Computed values

## orthorhombic GaAlNP (#25), neutral $\mathrm{V_{P}}$, biaxial ε$_∥$ = -0.5% on (001) ≡ {001}_tet, 32 atoms/cell
DFT-LDA results
remark: doubtful
electronic DOS in a window of about ±0.4 eV centered on the Fermi energy: 0.149 states/eV per atom

## Mg8S3Se5 (R3m), As substituting for S (site 3 of 3), 11.1% As
DFT (r2SCAN) results
unit-cell parameter a: 4.141 Å
unit-cell parameter c: 80.74 Å
average nearest-neighbor distance at the 4-coordinate dopant site: 2.621 Å
change in cell volume per atom: 0.827 %

## rhombohedral Al$_2$NP (#160), (11-20) surface plane, 6.9 Å thick layer
DFT (PBEsol) results
ionization potential (IP): 5.27 eV

## Mg2SSe (P3m1), (11-20) surface, 6.2 Å film
DFT (PBE) results
surface energy per unit area: 0.48 J/m2

## tetragonal Sr$_3$Hg$_2$ (#127), (100) surface plane, 13.7 Å thick layer
r2SCAN+SOC results
work function φ: 2.76 eV

## orthorhombic PbSnOF$_2$ (#59), (100) surface plane, 8.0 Å thick layer
DFT (PBEsol) results
surface energy per unit area: 0.29 J/m2

## Sr$_2$FeO$_4$, slab cut parallel to the (001) plane, ~12 Å thick, indexed on the ordered crystal's axes
DFT (PBE) results
remark: doubtful
electronic DOS in a window of about ±0.2 eV centered on the Fermi energy: 0.233 states/eV per atom
spin polarization around the Fermi energy: -38.43 %

## rhombohedral Li$_2$Zn$_2$PAs (#160), $\mathrm{Si_{P}}$, biaxially strained by +1.2% in the (0001) plane ({111} in cubic notation), substituted fraction 1/4
PBE+D3 results
remark: doubtful: it includes the strain energy of another functional's geometry
substitution energy E$_{sub}$: 0.85 eV

## trigonal InGaNSb (#156)
WC results
electronic DOS in a window of about ±0.4 eV centered on the Fermi energy: 0.213 states/eV per atom

## monoclinic MgTiO$_3$ (#12), (100) surface plane, 6.3 Å thick layer
PBE+U results
electron affinity χ: 3.19 eV

## orthorhombic CaMgF$_4$ (#65), (010) surface plane, 7.1 Å thick layer
DFT (PBE) results
ionization potential (IP): 8.52 eV

## CaMgSi, slab cut parallel to the (010) plane, film thickness ~9 Å
hybrid DFT (HSE06) results
theoretical energy gap: 0.69 eV

## KBrF6 (R-3), (11-20) surface, 7.6 Å film
DFT (PBEsol) results
ionization potential (IP): 8.61 eV

## hexagonal TaNbN$_2$ (#187), (11-20) surface plane, 8.8 Å thick layer
DFT (PBE) results
remark: doubtful: it includes the strain energy of another functional's geometry
surface energy per unit area: 3.08 J/m2

## trigonal HfNb$_2$CN$_2$ (#164), (10-10) surface plane, 10.9 Å thick layer
vdW-DF-C09 results
electronic DOS in a window of about ±0.2 eV centered on the Fermi energy: 0.358 states/eV per atom

## hexagonal LaYAl$_6$ (#187), (11-20) surface plane, 12.9 Å thick layer
DFT (r2SCAN) results
electronic DOS in a window of about ±0.2 eV centered on the Fermi energy: 0.425 states/eV per atom

## monoclinic HfSSe (#12)
GLLB-SC results
harmonic mean of the directional hole effective masses: 0.308 m_0

## hexagonal ZrN (#194), neutral $\mathrm{V_{N}}$, simulation box of 36 atoms
DFT (PBE) results
electronic DOS in a window of about ±0.4 eV centered on the Fermi energy: 0.295 states/eV per atom

## Föppl-structure LiO, neutral $\mathrm{V_{Li}}$ (site 2 of 2), 32-atom cell, O-rich growth conditions
PBEsol+D3(BJ) results
E$_{form}$: 0.44 eV

## W$_3$Se$_5$S, two-dimensional crystal
optB88-vdW results
remark: doubtful: the cell and its end members may not have kept one structure
alloy formation energy referenced to the corresponding WS$_2$ and WSe$_2$ sheets: 0.318 meV per atom

## orthorhombic Ti$_3$O$_5$ (#63), (001) surface plane, 4.9 Å thick layer
DFT-LDA results
ionization potential (IP): 4.99 eV

## monoclinic Ga$_2$Al$_2$P$_3$Cl$_3$ (#5)
PET-OMat-S (machine-learned potential) results
B$_0$: 54 GPa

## monoclinic Cd$_2$HfSnO$_6$ (#8)
PW91 results
CBM effective mass: 0.28 m_0

## rhombohedral PbSb$_2$Te$_4$ (#166), two-dimensional crystal, N = 2 layers
hybrid DFT (HSE06) results
theoretical energy gap: 0.75 eV

## tetragonal CaSnPb$_2$ (#123)
DFT-LDA results
electronic DOS in a window of about ±0.4 eV centered on the Fermi energy: 0.405 states/eV per atom

## trigonal GaAlSbBi (#156), $\mathrm{Pb_{Ga}}$, (0001) biaxial strain ε$_∥$ = +0.75% (ordered-cell indexing), 1 of 9 sublattice sites
PBE+D3 results
remark: doubtful: it includes the strain energy of another functional's geometry
substitution energy E$_{sub}$: 0.65 eV

## Na6S5O (P31m)
PBE+D3(BJ) results
remark: doubtful: it includes the strain energy of another functional's geometry
excess enthalpy over a mechanical mixture of P-62m NaO and P-62m NaS: -8.714 meV per atom

## tetragonal TiZrN$_2$ (#123), (110) surface plane, 11.0 Å thick layer
optB86b-vdW results
work function φ: 2.72 eV

## orthorhombic GaB$_2$As$_3$ (#44), (100) surface plane, 3.6 Å thick layer
PBE+D3 results
remark: doubtful: it includes the strain energy of another functional's geometry
surface energy per unit area: 0.85 J/m2

## rhombohedral FePd (#166), (11-20) surface plane, 6.7 Å thick layer
DFT-LDA results
work function φ: 4.53 eV

## Al4P3As (P-4m2), neutral P vacancy (site 2 of 2), under +1.5% of biaxial strain in the (001) plane, 32-atom cell, from the pure elements
DFT (PBE) results
remark: doubtful
E$_{form}$: 4.18 eV

## monoclinic Cd$_2$Bi$_2$S$_4$IBr (#8)
r2SCAN+rVV10 results
remark: doubtful: it includes the strain energy of another functional's geometry
excess enthalpy over a mechanical mixture of C2/m CdBiS$_2$Br and C2/m CdBiS$_2$I: -1.005 meV per atom